Simulation summary

1. KEu(SeO3)2 in C2/c: r2SCAN magnetic moment at the Eu site 6.02 μ_B
2. Y4Mg3In in R-3m: r2SCAN principal EFG component V_zz at the In site -0.63 ×10²¹ V/m², η of the EFG at In 0.00, In NQCC (absolute value) 11.8 MHz, In NQR frequency ν_NQR (highest line) 1.97 MHz